Simulation summary

| Compound | Case | Functional | Remark | ¹⁷O C_Q [MHz] |
|---|---|---|---|---|
| non-crystalline InGaZnO4 formed by cooling at 270 kelvin per picosecond | O atom (bonded to 2 In, 1 Ga and 1 Zn; to 2 In and 1 Zn without the defect; 3.88 Å from the defect) at an O vacancy (charge 0; the missing O was bonded to 2 In and 1 Zn; nearest metals Zn at 1.7 Å, In at 1.9 Å, In at 2.4 Å, Zn at 2.9 Å and Zn at 3.1 Å) | LAK on r2SCAN geometries | such values missed their lab check; a learned potential made the glass | -2.00 |
| amorphous In-Ga-Zn oxide (In:Ga:Zn = 3:1:2) | O atom (bonded to 2 In and 1 Ga at 1.85 to 2.17 Å), defect-free, quenched sample 4 | LAK on r2SCAN geometries | such values missed their lab check; a learned potential made the glass | 4.06 |